Computed values

Compound  Symmetry  Functional  Remark  Threshold energy for direct absorption of 1 per micrometer [eV]  Calculated excess of the optical onset over the energy gap [eV]  Threshold energy for direct absorption of 10 per micrometer [eV]  Direct contribution to the absorption coefficient at 589 nm [per μm]  Maximum theoretical PV efficiency for a 0.5-micrometer-thick absorber (direct absorption only) [%]
Ca2InGaO5  Cmc21, #36  r²SCAN shifted to the HSE06 gap  -  4.29  0.21  5.14  0.00  0.0
NH4BH4  Pma2  r²SCAN+rVV10 shifted to the HSE06 gap  -  7.49  0.53  7.88  0.00  0.0
CuCr2(P2O7)2  P21/c, #14  r²SCAN+U shifted to the HSE06 gap  -  3.85  0.10  4.11  0.00  0.2
Na3AlF6  Immm, #71  r²SCAN shifted to the HSE06 gap  -  8.88  0.56  9.25  0.00  0.0
Na3V(CO3)(PO4)  P21/m, #11  r²SCAN+U shifted to the HSE06 gap  -  4.27  1.06  7.78  0.00  0.2
Li2Cu2O(SO4)2  P42, #77  r²SCAN shifted to the HSE06 gap  -  3.91  0.31  4.14  0.00  0.2
BaNiCo2F8  P-1  r²SCAN+U shifted to the HSE06 gap  -  4.94  0.11  6.01  0.00  0.0
NH4BePO4  Pna21  r²SCAN shifted to the HSE06 gap  -  8.54  1.42  9.19  0.00  0.0
BaAl2Se4  I422, #97  r²SCAN+rVV10 shifted to the HSE06 gap  -  4.26  0.12  4.82  0.00  0.0
NdGdH2Cl4  P-6m2, #187  r²SCAN+rVV10 shifted to the HSE06 gap  4f levels left out  5.26  0.04  5.75  0.00  0.0
Th(HPO3)2  P-3m1  r²SCAN+rVV10 shifted to the HSE06 gap  -  7.46  0.47  7.64  0.00  0.0
DyErO2Br2  P4mm, #99  r²SCAN+rVV10 shifted to the HSE06 gap  4f levels left out  6.03  0.47  6.48  0.00  0.0